LDA gives RhPdNi₂Ge₂ (P4mm, tetragonal) a near-Fermi-level density of states (DOS, window half-width ≈ 0.2 eV) of 0.398 states/eV per atom.
r2SCAN predicts that Co4PtPd2Ni3 (P4mm) has a near-Fermi-level density of states (DOS, window half-width ≈ 0.2 eV) of 0.865 states/eV per atom, an electron spin polarization in an energy window around EF of -62.43 %, an elastic modulus C11 of 391.7 GPa, an elastic modulus C12 of 89.17 GPa, an elastic modulus C13 of 167.4 GPa and an elastic modulus C33 of 264.8 GPa.
HSE06 gives L12 NbIr₃ a near-Fermi-level density of states (DOS, window half-width ≈ 0.2 eV) of 0.237 states/eV per atom, an average band velocity magnitude at EF of 8.210 10⁵ m/s, an arithmetic mean of the Voigt and Reuss shear moduli of 242.7 GPa, a VRH-averaged elastic modulus E of 593.4 GPa, an elastic modulus C11 of 608.7 GPa and an elastic modulus C12 of 230.3 GPa.
optB86b-vdW gives HfTi₂Cr₂N₅ (R3m, rhombohedral) (biaxial ε∥ = +2.4%, (0001) plane) a near-Fermi-level density of states (DOS, window half-width ≈ 0.2 eV) of 0.345 states/eV per atom, an electron spin polarization in an energy window around EF of -7.73 % and a maximum site-projected spin moment of 2.598 μB.
mTASK gives CsMnF₆ (R-3m, rhombohedral) (keeping the CsReF₆ lattice) (remark: doubtful: the average over energy may be far from the value at the Fermi level itself, and can even change the other way) a near-Fermi-level density of states (DOS, window half-width ≈ 0.2 eV) of 0.940 states/eV per atom.
r2SCAN+SOC gives Ca₃ZnO (Pm-3m, cubic) a near-Fermi-level density of states (DOS, window half-width ≈ 0.2 eV) of 0.558 states/eV per atom.
HSE06 gives Y₂Sc₂BiSe₃ (Cmmm, orthorhombic) a near-Fermi-level density of states (DOS, window half-width ≈ 0.2 eV) of 0.415 states/eV per atom, an arithmetic mean of the Voigt and Reuss shear moduli of 41.00 GPa, a VRH-averaged elastic modulus E of 104.8 GPa, a VRH Poisson's ratio of 0.278, an aggregate compressional wave velocity VP of 4.620 km/s and a transverse acoustic velocity vT in polycrystalline form of 2.564 km/s.
PBEsol+SOC gives Nb₂MnFeIr₂Al₂ (P-4m2, tetragonal) (biaxial ε∥ = -0.75%, (001) plane) a near-Fermi-level density of states (DOS, window half-width ≈ 0.2 eV) of 0.279 states/eV per atom, a maximum site-projected spin moment of 1.170 μB and a magnitude of the largest atomic orbital magnetic moment of 0.013 μB.
PBEsol gives Ti₂NbCrC₃ (Cm, monoclinic) a near-Fermi-level density of states (DOS, window half-width ≈ 0.2 eV) of 0.535 states/eV per atom.
r2SCAN predicts that Nb2GaC MAX phase (P63/mmc) has a near-Fermi-level density of states (DOS, window half-width ≈ 0.2 eV) of 0.421 states/eV per atom.
LAK gives Zr2Au4Cd3 (P-3m1) a near-Fermi-level density of states (DOS, window half-width ≈ 0.2 eV) of 0.420 states/eV per atom.
PBEsol gives Ni₃S (C2/m, monoclinic) ([010]–[100] shear strain: +3.6%) a near-Fermi-level density of states (DOS, window half-width ≈ 0.2 eV) of 0.948 states/eV per atom, an E_strain of 3.193 meV per atom and a stress in shear of 2.464 GPa.
PBEsol+U gives Sc₆MgZnO₂ (Fm-3m, cubic) (biaxial ε∥ = +1.6%, (110) plane) a near-Fermi-level density of states (DOS, window half-width ≈ 0.2 eV) of 0.512 states/eV per atom.
r2SCAN predicts that InGa3BAs5 (R3m) (at 8 GPa) has a near-Fermi-level density of states (DOS, window half-width ≈ 0.2 eV) of 0.024 states/eV per atom.
LDA predicts that MoCo₄Pt (F-43m, cubic) has a near-Fermi-level density of states (DOS, window half-width ≈ 0.2 eV) of 1.466 states/eV per atom, an electron spin polarization in an energy window around EF of -52.25 %, an arithmetic mean of the Voigt and Reuss shear moduli of 143.1 GPa, a VRH-averaged elastic modulus E of 371.3 GPa, an elastic modulus C11 of 487.1 GPa and an elastic modulus C12 of 213.6 GPa.
optB88-vdW predicts that Mn₂CrGeS₆ (R3, rhombohedral) (+4.5% [0001] uniaxial strain) has a near-Fermi-level density of states (DOS, window half-width ≈ 0.2 eV) of 0.499 states/eV per atom, an electron spin polarization in an energy window around EF of -82.85 % and a maximum site-projected spin moment of 2.547 μB.
HSEsol gives CsKIn₂Pb₂ (P4mm, tetragonal) (remark: doubtful: the k-mesh, or the interpolation on it, may be too coarse) a near-Fermi-level density of states (DOS, window half-width ≈ 0.2 eV) of 0.107 states/eV per atom.
PBEsol predicts that Mn2CoPd (P4/mmm) has a near-Fermi-level density of states (DOS, window half-width ≈ 0.2 eV) of 0.619 states/eV per atom, an electron spin polarization in an energy window around EF of 58.20 % and a maximum site-projected spin moment of 3.431 μB.
LDA predicts that V₅S₄ (I4/m, tetragonal) (biaxial ε∥ = +2.4%, (100) plane) has a near-Fermi-level density of states (DOS, window half-width ≈ 0.2 eV) of 0.692 states/eV per atom.
r2SCAN predicts that TaRu₂Ni₃Al₄ (P4mm, tetragonal) has a near-Fermi-level density of states (DOS, window half-width ≈ 0.2 eV) of 0.512 states/eV per atom.
PBEsol gives FeCo₃Al₂ (P4/mmm, tetragonal) a near-Fermi-level density of states (DOS, window half-width ≈ 0.2 eV) of 0.405 states/eV per atom, an arithmetic mean of the Voigt and Reuss shear moduli of 108.7 GPa, a VRH-averaged elastic modulus E of 275.8 GPa, an elastic modulus C11 of 292.0 GPa, an elastic modulus C12 of 152.6 GPa and an elastic modulus C13 of 154.8 GPa.
vdW-DF2 predicts that Ba₂LaIrO₆ (C2/m, monoclinic) (biaxial ε∥ = +1%, (001) plane) has a near-Fermi-level density of states (DOS, window half-width ≈ 0.2 eV) of 0.383 states/eV per atom, an electron spin polarization in an energy window around EF of -89.21 % and a maximum site-projected spin moment of 1.099 μB.
r2SCAN gives PtPd3Ni2Si3 (Amm2) (+1.5% biaxial strain in the (001) plane, other dimensions held) a near-Fermi-level density of states (DOS, window half-width ≈ 0.2 eV) of 0.241 states/eV per atom, an E_strain of 7.355 meV per atom and a half-trace of the in-plane stress tensor (compression negative) of 5.863 GPa.
vdW-DF predicts that TaRe₂Se₄Te₂ (P3m1, trigonal) has a near-Fermi-level density of states (DOS, window half-width ≈ 0.2 eV) of 0.830 states/eV per atom.